Calculated properties

Task: estimate the transition-state theory on RPBE//r²SCAN+rVV10 result for the etch step (*Si)GeCl3 → *SiCl + GeCl2(g) (GeCl2 leaving) on Si(111) surface with each topmost Si atom bonded to one H atom (cell area 1.15 nm²) (remark: r2SCAN+rVV10 missed its lab check on barriers).
Answer: log10 of the rate constant of crossing the barrier in s⁻¹ (25 °C) -4.2, log10 of the rate constant of crossing the barrier in s⁻¹ (250 °C) 3.3 and log10 of the rate constant of crossing the barrier in s⁻¹ (600 °C) 7.2

Task: estimate the r²SCAN+rVV10//rev-vdW-DF2 result for Al(dmap)I2 adsorbed on Al/Ni-terminated NiAl(110) (dmap: 1-dimethylamino-2-propoxide) (remark: the same calculation in rev-vdW-DF2 missed its lab check on binding energies; a bond is so stretched that an adsorbate may be little more than its pieces; some starts fell apart, so it may be short-lived).
Answer: harmonic free energy of adsorption at 10 Pa (200 °C) -0.49 eV, harmonic free energy of adsorption at 10 Pa (300 °C) -0.19 eV and harmonic free energy of adsorption at 10 Pa (400 °C) 0.11 eV

Task: estimate the r²SCAN on HSE06 geometries result for a vacant silicon site adjacent to the oxygen interstitial in 4H-SiC (4H polytype, Si(h) site, q = -1, S = 1/2, symmetry ~Cs).
Answer: net spin on all the C atoms 0.90 electrons, net spin on all the O atoms 0.05 electrons and net spin on all the Si atoms 0.05 electrons

Q: What does r2SCAN give for a Ge dangling bond (backed by three Ge) near the interface of GeO2 on Ge(001) (1.5 Å into the Ge from interface 2, total charge 0, reaction: Ge• + H2 → Ge-H + H) (remark: one path at one site in one model; the released atom ends up bonded, not free; not checked against measurements)?
A: The forward barrier is 1.31 eV.

Task: estimate the r²SCAN+rVV10 result for bis(ethylcyclopentadienyl)ruthenium adsorbed on a full inhibitor layer of aniline (bound by aniline → C6H6N* + ½ H2; 2.0 per nm²), less one molecule per cell, on clean Co(0001) (surface cell area 1.47 nm²).
Answer: shortest distance from the molecule's H to the surface's Co 2.41 Å, height of the precursor's Ru above the undisturbed layer's top heavy atom 2.3 Å and net Bader charge of the adsorbed molecule -0.11 e

Q: What does r²SCAN+rVV10 give for In-La co-doped wurtzite AlN with 12.5% In and 12.5% La on the cation sites (no applied stress, one SQS realization with cell contents Al36In6La6N48)?
A: The mean Bader charge of Al is 2.49 e, the mean Bader charge of La is 1.80 e, the mean Bader charge of In is 1.54 e and the mean Bader charge of N is -2.28 e.

Q: What does rev-vdW-DF2 give for an antiparallel bilayer of ZrS2 on H-MoTe2 sliding from AbA BaC to AbA CbA stacking (stacking notation starts at the bottom, capitals mark anions, common in-plane lattice imposed on the layers) (remark: not checked against measurements)?
A: The lattice constant is 3.585 Å.

Q: What does CCSD(T)//PBE0-D3(BJ) give for the gas-phase reaction PMeCl2 → PCl2 + Me?
A: The bond dissociation enthalpy at 298 K is 291.7 kJ/mol.

Task: estimate the RPBE on r²SCAN+rVV10 geometries result for single ruthenium adatom on suspended monolayer GaS without defects (remark: the same calculation in r2SCAN+rVV10 missed its lab check; the highest hop lies on one face, not in the crossing).
Answer: energy relative to the free atom (at the transition state for passing through) -1.08 eV

Task: estimate the r²SCAN+rVV10 result for a cluster of 2 silver atoms on an octahedrally coordinated (1T) HfS2 monolayer (most stable structure located, not reacted with the substrate) (remark: this method missed its lab check).
Answer: binding energy per atom against isolated adatoms (positive if bound) -0.02 eV, energy to detach one atom as an isolated adatom -0.03 eV, energy per atom relative to the bulk metal 1.71 eV and binding energy per atom against free atoms (positive if bound) 1.46 eV

Task: estimate the r²SCAN+rVV10 result for the etch step CH3F(g) → CH3 (on 1 O) + F (on 2 In) (CH3F breaking its C-F bond) on bare C-type (bixbyite) In2O3(111) (cell area 1.78 nm²) (remark: not checked against measurements).
Answer: adsorption energy before reaction (negative if bound) -0.68 eV and reaction energy (from the separated reactants to the product) -2.20 eV

Task: estimate the LDA result for Pca2₁ Hf0.5Zr0.5O2 with 6.25% Sc on cation sites, compensated by vacancies on 1.56% of O sites (in-plane cell vectors of the polar phase's (001) plane scaled by -2% biaxial strain, own orientation of lowest energy, one special quasi-random Hf15Zr15Sc2O63 cell) (remark: not checked against measurements).
Answer: energy relative to the polar Pca21 film -25.9 meV per formula unit